## copper germanium telluride (Cu2GeTe3) (Cc)
r2SCAN+rVV10 results
C46: -7.7 GPa